At the ωB97X-D3(BJ) level, the gas-phase formation of WH$_2$(O)F$_2$ and BH$_2$F from WH(O)F$_3$ and BH$_3$ via ligand exchange shows a 298 K reaction entropy at 1 bar of 18.4 J/(mol K) and a ΣZPE(products) − ΣZPE(reactants) of 4.4 kJ mol⁻¹.
At the ωB97X-D3(BJ) level, the gas-phase reaction Mo(MeCp)(CO)(NO) + Si(OH)(CH3)(OSiH3)2 → MoH(OSi(CH3)(OSiH3)2)(MeCp)(CO)(NO) (second reactant: a molecular model of a silanol beside a methyl; surface modeled: a low-k organosilicate) (remark: the path may end in a higher isomer of the product) shows a 298 K reaction entropy at 1 bar of -223.1 J/(mol K) and a ΣZPE(products) − ΣZPE(reactants) of 0.3 kJ mol⁻¹.
At the ωB97X-D3(BJ) level, the gas-phase protolysis In(CH3)3 + CH3C(O)OH → In(CH3C(O)O)(CH3)2 + CH4 shows a 298 K reaction entropy at 1 bar of -43.4 J/(mol K) and a ΣZPE(products) − ΣZPE(reactants) of 0.0 kJ mol⁻¹.
According to ωB97X-D3(BJ), the gas-phase protolysis Si(CH3)4 + CH3C(O)OH → Si(CH3)3(OC(CH3)(O)) + CH4 has a 298 K reaction entropy at 1 bar of -12.4 J/(mol K) and a ΣZPE(products) − ΣZPE(reactants) of -3.6 kJ mol⁻¹.
At the PBE0-D3(BJ) level, the gas-phase reaction Hf(vinyl)(OMe)3 → Hf(OMe)3 + vinyl (remark: not checked against measurements) shows an entropy of reaction, ΔS$_{rxn}$ (T = 298 K, P = 1 bar) of 180 J/(mol K).
According to ωB97X-D3(BJ), the protolysis reaction GaF$_3$(g) + HN(CH$_3$)$_2$(g) → Ga(N(CH$_3$)$_2$)F$_2$(g) + HF(g) has a 298 K reaction entropy at 1 bar of -16.0 J/(mol K) and a ΣZPE(products) − ΣZPE(reactants) of -7.9 kJ mol⁻¹.
According to ωB97X-D3(BJ), the reaction of Ta(NH$_2$)F$_4$ with NH$_3$ to form Ta(NH$_2$)$_2$F$_3$ and HF in the gas phase has a 298 K reaction entropy at 1 bar of -6.7 J/(mol K) and a ΣZPE(products) − ΣZPE(reactants) of -5.4 kJ mol⁻¹.
At the ωB97X-D3(BJ) level, the gas-phase formation of Rh(C$_2$H$_5$)F$_5$ and Al(C$_2$H$_5$)$_2$F from RhF$_6$ and Al(C$_2$H$_5$)$_3$ via ligand exchange (remark: a species has a lower, rearranged form; a species is a high-lying quartet, not what would really form) shows a 298 K reaction entropy at 1 bar of 46.7 J/(mol K) and a ΣZPE(products) − ΣZPE(reactants) of -3.4 kJ mol⁻¹.